First-principles data

PBEsol+DMFT predicts that C4Cl3CoO4Si [R3] has a largest lasting moment of a d shell in the paramagnet of 0.000 μB and a largest instantaneous moment of a d shell of 1.281 μB.